Computed values

crystal  symmetry  case  functional  remark  result  measured
monoclinic hafnium oxide  -  (001) surface plane, d_slab = 10.6 Å  HSE06+D3(BJ)  -  electron affinity χ 2.36 eV  HfO2 (phase not stated): electron affinity 2.7 eV
tetragonal Ru4RhCoAl6  P4mm  Ga substituting for Al (Ga_Al) (next to 6 Al, 2 Co, 2 Rh and 4 Ru), with 8.33% gallium  DFT-PBEsol  -  lattice constant a 4.181 Å; c-axis lattice parameter 8.902 Å; average of the 14 shortest interatomic distances from the doping site 2.727 Å; atomic volume change ΔΩ/Ω0 0.164 %  -
monoclinic Ir3Rh  C2/m  (010) surface plane, d_slab = 4.1 Å  DFT-r2SCAN  -  workfunction 4.70 eV  -
monoclinic ordered Sn0.2Si0.3Ge0.5  Cm  Sb substituting for Sn (Sb_Sn) (site 1 of 2), 1/6 substitution  PET-OMat-S (machine-learned potential)  -  substitution energy E_sub 0.35 eV  -
rhombohedral Cd2InGa3O8  R-3m  -  DFT-PBE  -  mass density 6.433 g/cc; nearest-neighbor distance averaged over all atoms 2.070 Å; lattice constant a 6.208 Å; c-axis lattice parameter 15.71 Å; mean In–neighbor distance (6 nearest neighbors) 2.187 Å; mean Ga–neighbor distance (6 nearest neighbors) 2.046 Å  -
Zr3TaSe8  P2/m  -  optB86b-vdW  -  density of electronic states g(E) within roughly 0.4 eV on either side of the Fermi level 0.300 states/eV per atom  -
monoclinic TiMo  P2_1/m  (001) surface plane, d_slab = 20.2 Å  DFT-PBE  -  nearest-neighbor distance averaged over all atoms 2.608 Å; height difference between the highest and lowest nuclei in the film 18.63 Å; minimum distance between any two atoms 2.456 Å  -
monoclinic AgCuF4  P2_1/c  (001) surface plane, d_slab = 5.7 Å  DFT-PBE  -  nearest-neighbor distance averaged over all atoms 1.903 Å; height difference between the highest and lowest nuclei in the film 4.448 Å; minimum distance between any two atoms 1.840 Å  -
triclinic NaAgCo2O4  P-1  -  DFT-r2SCAN  -  lattice constant a 2.876 Å; unit-cell parameter b 5.006 Å; c-axis lattice parameter 5.759 Å; mass density 6.557 g/cc; nearest-neighbor distance averaged over all atoms 2.048 Å; mean Ag–neighbor distance (6 nearest neighbors) 2.433 Å  -
monoclinic Al4N3F3  C2  (100) surface plane, d_slab = 16.2 Å  DFT-PBEsol  -  electron affinity χ 3.15 eV  -
rhombohedral InGaSSe  R3m  -  PBE+D3(BJ)  -  lattice constant a 3.820 Å; c-axis lattice parameter 23.98 Å  -
InGaAlP3  Imm2  Si substituting for P (next to 2 Al and 2 In), 1 in 15  DFT-PBEsol  doubtful  c-axis lattice parameter 16.97 Å  -